Calculated properties

Task: estimate the revPBE+D3(BJ) result for LiZnN in P-43m.
Answer: energy relative to the F-43m ordering 87.61 meV per atom

Q: What does DFT-PBE give for lithium copper sulfide (LiCuS) in P42/mmc?
A: The energy relative to the F-43m ordering is 18.78 meV per atom.

Task: estimate the DFT-PBE result for BaHfO6SnSr in P4/nmm (remark: doubtful: it includes the strain energy of another functional's geometry).
Answer: energy relative to the F-43m ordering 15.59 meV per atom

Q: What does MACE-MPA-0 (machine-learned potential) give for BaSrHfZrO6 in P4/nmm?
A: The energy relative to the F-43m ordering is 1.135 meV per atom.

Task: estimate the WC result for Cl6CsRbS in P4/nmm.
Answer: energy relative to the F-43m ordering -1.851 meV per atom

Task: estimate the vdW-DF result for zirconium platinum germanide (ZrPtGe) in P-43m (remark: doubtful: it includes the strain energy of another functional's geometry).
Answer: energy relative to the F-43m ordering 384.6 meV per atom

Task: estimate the DFT-PBEsol result for cesium potassium tin chloride (CsKSnCl6) in P4/nmm.
Answer: energy relative to the F-43m ordering -2.956 meV per atom

Task: estimate the DFT-PBE result for sodium silver oxide (NaAgO) in P42/mmc (remark: doubtful: it includes the strain energy of another functional's geometry).
Answer: energy relative to the F-43m ordering -10.56 meV per atom

Q: What does DFT-HSE06 give for AlLaO6PbTi in P4/nmm (remark: doubtful: it includes the strain energy of another functional's geometry)?
A: The energy relative to the F-43m ordering is 7.755 meV per atom.

Task: estimate the DFT-PBE result for manganese cobalt sulfide (MnCoS) in P-43m (remark: doubtful: it includes the strain energy of another functional's geometry).
Answer: energy relative to the F-43m ordering 148.4 meV per atom

Task: estimate the AM05 result for lithium lead titanium hydride (LiPbTiH6) in P4/nmm (remark: doubtful: it includes the strain energy of another functional's geometry).
Answer: energy relative to the F-43m ordering 31.79 meV per atom

Q: What does DFT-HSE06 give for BaHfO6SrTi in P4/nmm (remark: doubtful: it includes the strain energy of another functional's geometry)?
A: The energy relative to the F-43m ordering is 11.50 meV per atom.